r2SCAN+rVV10 predicts that a cubic RuAl(110)/monoclinic VS4(11-1) junction (remark: this method failed a lab check: work of separation) has a work of separation of 2.07 J/m².
r2SCAN+rVV10 gives a hexagonal LaCu2(0001)/hexagonal Li3N(10-10) junction (remark: this method failed a lab check: work of separation) a work of separation of 1.30 J/m².
r2SCAN+rVV10 gives Mo(110)/ZnF2(100) (remark: the interface didn't stay intact; this method failed a lab check: a work of adhesion's change between two substrates) a work of separation of 1.81 J/m², a work of adhesion (at most twice the metal's surface energy) of 1.81 J/m² and a contact angle of 118 degrees.
r2SCAN+rVV10 predicts that a hexagonal Ba4Ta2O9(0001)/cubic GaN(111)A junction has a work of separation of 1.34 J/m², a shortest distance across of 2.06 Å and an interface dipole of -3.54 eV.
r2SCAN+rVV10 gives a tetragonal MoSi2(001)/cubic Nb(110) junction a work of separation of 4.40 J/m², a shortest distance across of 2.41 Å and a contact potential of -0.09 eV.
r2SCAN+rVV10 predicts that double-layer Re3Se4Cl has a work of separation of 0.35 J/m², a shear stiffness of 19.8 GPa/nm and a gap between the layers' outermost nuclei of 0.201 Å.
r2SCAN+rVV10 predicts that P63/mmc C(0001) on Fm-3m RbH(100) (remark: this method failed a lab check: work of separation) has a work of separation of 0.24 J/m².
r2SCAN+rVV10 predicts that a trigonal CaMg2Sb2(0001)/trigonal AgScSe2(10-12) junction has a work of separation of 0.99 J/m², a shortest distance across of 2.56 Å and an interface dipole of -1.03 eV.